Simulation summary

Formula  Symmetry  Functional  Calculated energy gap [eV]
zincochromite (zinc chromite)  -  GW (G₀W₀@r2SCAN)  3.94
NiCr2Ti3(PO4)6  P1  HSE  1.88
monoclinic Rb3Tl2PaS6  C2/m  HSE  0.00
trigonal Ag2RhBr6  P-31m  HSE  0.00
orthorhombic NiPd6Al2  Fmmm  r²SCAN  0.00
tetragonal CaAgZnF6  P4_2nm  r²SCAN  0.71
BiGaAl2S6  C2/c  HSE  2.93
UTe2Cl2  C2/m  HSE  0.54
Hf2Ni2Rh4C  I4/mmm  HSE  0.00
orthorhombic Cr5Si  Cmmm  HSE  0.00
monoclinic RbBe2Br5  C2  HSE  6.07
triclinic Cu2V6O15  P-1  HSE  0.00
monoclinic Hf2ZrPd4As4  Pm  r²SCAN  0.00
triclinic CoH10As4O16  P-1  r2SCAN+U+rVV10  3.31
monoclinic Ag4BiF7  C2/m  r2SCAN+rVV10  1.31
Ba3Ta5O15  P4/mbm  HSE  0.00